Simulation summary

platinum silicide Pt2Si (I4/mmm, No. 139), O interstitial / RPBE + defect scattering theory (remark: not checked against measurements; spin-orbit coupling would change it) / isotropic average of the dilute-limit defect resistivity per at.% 14.6 μΩ cm per at.%
Ni(iPr-dad) adsorbed on Ni/Si-terminated NiSi(111), iPr-dad: 1,4-diisopropyl-1,4-diazabutadiene / RPBE//rev-vdW-DF2 (remark: the same calculation in rev-vdW-DF2 missed its lab check) / ΔE_form (ref. Ni(s), CH4(g), NH3(g), H2(g)) 8.16 eV
Ir (Fm-3m, No. 225), freestanding 1.09-nm-thick (110)-oriented thin film, 8 atomic planes, ordered array of 9.5 N adatoms per nm² on the upper surface, at 300 K, current flow in the [001] direction / r2SCAN meta-GGA (remark: not checked against measurements; the adsorbed layer is unstable against desorbing as molecules; for the clean film: a lower magnetic state may have been missed; for the clean film: magnetic here, unlike the bulk, perhaps spuriously; for the clean film: functionals differ widely on its moments) / ballistic conductance ratio G/G_clean (same crystallographic direction) 0.807
melt-quenched amorphous InGaZnO4 (quench rate 3 K/ps), O atom (bonded to 1 In and 3 Ga; 3.70 Å from the defect) at interstitial H (charge -1; as H on metal; nearest metals Ga at 1.7 Å, Zn at 1.8 Å, Ga at 2.5 Å, In at 2.9 Å and In at 3.2 Å) / r2SCAN meta-GGA (remark: such values missed their lab check; a learned potential made the glass; usually not the lowest form at this charge) / ¹⁷O quadrupole coupling constant (C_Q) 2.48 MHz / quadrupolar asymmetry 0.76